Computed values

We ran SCAN+rVV10 on CaPbF6 (Fm-3m) (at 4 GPa) and found that its computed direct band gap is 4.779 eV. When KInH2F4 (I422, no. 97) is calculated with HSE06, the computed direct band gap is 5.207 eV and the harmonic mean of the directional hole effective masses is 0.972 mₑ. When ordered CdS0.5Se0.5 (P-4m2, no. 115) (+1.5% (110) biaxial strain) is calculated with evGW@r2SCAN, the computed direct band gap is 1.757 eV. When Sc2SnSe4 (Fd-3m, no. 227) is calculated with DSH, the computed direct band gap is 1.506 eV.